Simulation summary

| Crystal | Symmetry | System | Method | Remark | Result |
|---|---|---|---|---|---|
| Zn4TeSe3 | P-43m, cubic | - | HSE06@PBE | - | calculated E_g 2.05 eV |
| Ti8C2SeS | C222, orthorhombic | - | SCAN | - | density of states within about 0.4 eV of the Fermi energy 0.713 states/eV per atom; alloy formation enthalpy from the I-4m2 parent compounds Ti4CS and Ti4CSe -0.847 meV per atom |
| Mg2ZnCd5O8 | Cm, monoclinic | - | MACE-MPA-0 (machine-learned potential) | - | average volume per atom 15.1 Å3/atom |
| Hf2Zr2AuCu | C2/m | (100) surface, 22.5 Å film | DFT-PBE | doubtful: it includes the strain energy of another functional's geometry | surface energy 2.29 J/m² |
| Ta3NbC4 | Pm-3m, cubic | point defect V_Ta^0, pure-element reservoirs, 32-atom supercell | DFT-PBE | doubtful | defect formation enthalpy ΔH_f 4.25 eV |
| InAlPSb(11-20) surface | R3m, rhombohedral | 4.3 Å slab | DFT-PBEsol | - | ionisation energy 5.32 eV |
| PdAu | R-3m | (10-10) surface, 6.5 Å film | DFT-PBE | doubtful: it includes the strain energy of another functional's geometry | surface energy 1.19 J/m² |
| hafnium tritelluride | - | point defect V_Te^0 (next to 4 Hf) in a sheet, periodic cell with 32 atoms | DFT-PBE | - | calculated highest occupied to lowest unoccupied eigenvalue gap 0.000 eV |
| Mg2SiGeO6 | Cm | - | WC | doubtful: it includes the strain energy of another functional's geometry | formation energy per atom -2.48 eV/atom |
| TiWTe8 | P422, tetragonal | - | PET-MAD-S 1.6 (machine-learned potential) | without LO-TO splitting | ω_max(Γ) 235 cm⁻¹ |
| In2GaAlN4 | I-4 | Si substituting for Ga, 1 in 4 | DFT-PBE | - | substitution energy -0.96 eV |
| ZrPtSi2 | Pmc2_1, orthorhombic | point defect V_Si^0 (next to 2 Pt, 4 Si and 4 Zr), periodic cell with 32 atoms | DFT-PBEsol | - | average outward breathing displacement of the defect's nearest neighbours -0.024 Å; maximum host-atom displacement Δr_max 0.090 Å |